With DFT (r2SCAN), we obtain for CaNi$_2$B$_2$N (I4/mmm) a r2SCAN square-wire resistivity ρ (w = 8 nm, T = 300 K) of 35.3 μΩ·cm.
Calculations on cubic Laves phase LaAl$_2$ with DFT (r2SCAN) yield a r2SCAN square-wire resistivity ρ (w = 8 nm, T = 300 K) of 73.0 μΩ·cm.
Calculations on NiB (Cmcm) with DFT (r2SCAN) yield a r2SCAN square-wire resistivity ρ (w = 8 nm, T = 300 K) of 20.9 μΩ·cm.
Calculations on Rh$_2$SbTe$_2$ (P6$_3$/mmc) with DFT (r2SCAN) yield a r2SCAN square-wire resistivity ρ (w = 8 nm, T = 300 K) of 43.6 μΩ·cm.
Calculations on CsLaHg2Cd2 (P-3m1) with DFT (r2SCAN) yield a r2SCAN square-wire resistivity ρ (w = 8 nm, T = 300 K) of 56.7 μΩ·cm.
Calculations on ThAuGe (P3m1) with DFT (r2SCAN) yield a r2SCAN square-wire resistivity ρ (w = 8 nm, T = 300 K) of 84.2 μΩ·cm.
With DFT (r2SCAN), we obtain for Ra$_2$IrH$_4$ (I4/mmm) a r2SCAN square-wire resistivity ρ (w = 8 nm, T = 300 K) of 39.5 μΩ·cm.
With DFT (r2SCAN), we obtain for D022 TaPt$_3$ (I4/mmm) a r2SCAN square-wire resistivity ρ (w = 8 nm, T = 300 K) of 21.7 μΩ·cm.
Calculations on WAlB MAB phase with DFT (r2SCAN) yield a r2SCAN square-wire resistivity ρ (w = 8 nm, T = 300 K) of 24.8 μΩ·cm.
Calculations on CaSnAs (P4/nmm) with DFT (r2SCAN) yield a r2SCAN square-wire resistivity ρ (w = 8 nm, T = 300 K) of 48.9 μΩ·cm.
With DFT (r2SCAN), we obtain for HfTiRu2 (Fm-3m) a r2SCAN square-wire resistivity ρ (w = 8 nm, T = 300 K) of 45.0 μΩ·cm.
Calculations on Li$_3$B$_2$ (P6$_3$/mmc) with DFT (r2SCAN) yield a r2SCAN square-wire resistivity ρ (w = 8 nm, T = 300 K) of 20.6 μΩ·cm.
Calculations on Ac$_2$Al$_2$I (R-3m) with DFT (r2SCAN) yield a r2SCAN square-wire resistivity ρ (w = 8 nm, T = 300 K) of 42.5 μΩ·cm.
With DFT (r2SCAN), we obtain for BaZnGaPb$_2$ (I4mm) a r2SCAN square-wire resistivity ρ (w = 8 nm, T = 300 K) of 25.1 μΩ·cm.
Calculations on Zr$_6$RhBi$_2$ (P-62m) with DFT (r2SCAN) yield a r2SCAN square-wire resistivity ρ (w = 8 nm, T = 300 K) of 30.4 μΩ·cm.
Calculations on OsB (P-6m2) with DFT (r2SCAN) yield a r2SCAN square-wire resistivity ρ (w = 8 nm, T = 300 K) of 13.5 μΩ·cm.
Calculations on half-Heusler MgCuBi with DFT (r2SCAN) yield a r2SCAN square-wire resistivity ρ (w = 8 nm, T = 300 K) of 47.2 μΩ·cm.
With DFT (r2SCAN), we obtain for Li2Mg3As3 (I-4m2) a r2SCAN square-wire resistivity ρ (w = 8 nm, T = 300 K) of 106.1 μΩ·cm.
With DFT (r2SCAN), we obtain for LiPt$_2$Zn (P4/mmm) a r2SCAN square-wire resistivity ρ (w = 8 nm, T = 300 K) of 14.8 μΩ·cm.
With DFT (r2SCAN), we obtain for RaGa$_2$ (P6/mmm) a r2SCAN square-wire resistivity ρ (w = 8 nm, T = 300 K) of 115.6 μΩ·cm.
With DFT (r2SCAN), we obtain for TcOsAl2 (P4/mmm) a r2SCAN square-wire resistivity ρ (w = 8 nm, T = 300 K) of 26.5 μΩ·cm.
Calculations on Sc$_2$RuSi (Fm-3m) with DFT (r2SCAN) yield a r2SCAN square-wire resistivity ρ (w = 8 nm, T = 300 K) of 44.6 μΩ·cm.
With DFT (r2SCAN), we obtain for BaLuTe$_2$ (R-3m) a r2SCAN square-wire resistivity ρ (w = 8 nm, T = 300 K) of 52.0 μΩ·cm.